Calculated properties

r²SCAN ΔSCF on r²SCAN+rVV10 geometries gives a surface O atom (bonded to Si, and to V of the adsorbate; 0.3 Å below the adsorbate-free surface's top heavy atom) beside the adsorbed product of the step O-H* + VO(OiPr)3 → O-V(OH)(OiPr)3* on (101)-oriented α-cristobalite SiO2 with a single-silanol surface concentration of 4.9 × 10¹⁴ cm⁻² (adsorbate coverage of 0.61 per nm²) (remark: its lab check passed, but had no case like this; the product may have lower forms) an O 1s core ionization energy (relative to the vacuum level of the surface with no adsorbate, calibrated using one experimental peak) of 536.63 eV, an O 1s chemical shift referenced to the substrate's own O 1s line of -1.35 eV, an O 1s core-level shift excluding final-state screening, relative to the same line of the substrate of -0.19 eV and an O 1s final-state shift vs. the substrate line of -1.16 eV.